* wurtzite GaN, N vacancy adjacent to Ga-site Zn, in its lowest form at each charge: HSE06 (remark: not checked against measurements) lowest principal elastic dipole moment at charge 0 (positive sign: defect expands the lattice) -1.7 eV, P2 (q = 0), elastic dipole tensor eigenvalue with P1 ≤ P2 ≤ P3 (positive for expansion) -1.7 eV, largest principal value of the elastic dipole tensor in charge state 0 (positive for lattice expansion) -0.5 eV
* ferroelectric orthorhombic HfO₂, Hf-site Zr adjacent to Hf-site Mg, in its lowest form at each charge: HSE06 (remark: not checked against measurements) lowest principal value of the elastic dipole tensor for q = -2, EF = E_VBM (positive = expansive) -0.1 eV, median eigenvalue of Pij for q = -2 and EF = Ev (positive = lattice expansion) 5.2 eV, largest eigenvalue of the defect force-dipole tensor at charge -2, with the Fermi level at the valence band edge (positive when the defect expands the lattice) 7.3 eV
* 4H-SiC in P63mc, Ga on Si's site next to Ga on Si's site, in its lowest form at each charge: HSE06 (remark: the pair may not be bound; not checked against measurements) lowest principal value of the elastic dipole tensor for q = -2, EF = E_VBM (positive = expansive) 10.7 eV, median eigenvalue of Pij for q = -2 and EF = Ev (positive = lattice expansion) 11.4 eV, largest eigenvalue of the defect force-dipole tensor at charge -2, with the Fermi level at the valence band edge (positive when the defect expands the lattice) 19.2 eV
* wurtzite AlN in P63mc, Hf on Al's site next to Sc on Al's site, in its lowest form at each charge: r2SCAN (remark: not checked against measurements) lowest principal value of the elastic dipole tensor for q = +1, EF = E_VBM (positive = expansive) 18.2 eV, median eigenvalue of Pij for q = +1 and EF = Ev (positive = lattice expansion) 19.7 eV, largest eigenvalue of the defect force-dipole tensor at charge +1, with the Fermi level at the valence band edge (positive when the defect expands the lattice) 20.5 eV
* alpha-Al₂O₃ in R3̄c, #167, O-site C adjacent to Al-site C, in its lowest form at each charge: HSE06 (remark: not checked against measurements) lowest principal value of the elastic dipole tensor for q = -1, EF = E_VBM (positive = expansive) 3.2 eV, median eigenvalue of Pij for q = -1 and EF = Ev (positive = lattice expansion) 4.7 eV, largest eigenvalue of the defect force-dipole tensor at charge -1, with the Fermi level at the valence band edge (positive when the defect expands the lattice) 8.1 eV
* Si-I, substitutional Se atom adjacent to a substitutional Bi atom, in its lowest form at each charge: DD-r²SCAN lowest principal elastic dipole moment at charge 0 (positive sign: defect expands the lattice) 8.7 eV, P2 (q = 0), elastic dipole tensor eigenvalue with P1 ≤ P2 ≤ P3 (positive for expansion) 8.7 eV, largest principal value of the elastic dipole tensor in charge state 0 (positive for lattice expansion) 15.9 eV
* monoclinic O₂Zr in P2₁/c, #14, O-site Cl adjacent to O-site C, in its lowest form at each charge: r2SCAN (remark: not checked against measurements) lowest principal value of the elastic dipole tensor for q = +3, EF = E_VBM (positive = expansive) -1.3 eV, median eigenvalue of Pij for q = +3 and EF = Ev (positive = lattice expansion) 12.7 eV, largest eigenvalue of the defect force-dipole tensor at charge +3, with the Fermi level at the valence band edge (positive when the defect expands the lattice) 18.9 eV
* wurtzite ZnO in P63mc, Se on O's site, in its lowest form at each charge: r2SCAN (remark: not checked against measurements) lowest principal value of the elastic dipole tensor for q = +2, EF = E_VBM (positive = expansive) 13.7 eV, median eigenvalue of Pij for q = +2 and EF = Ev (positive = lattice expansion) 23.3 eV, largest eigenvalue of the defect force-dipole tensor at charge +2, with the Fermi level at the valence band edge (positive when the defect expands the lattice) 25.2 eV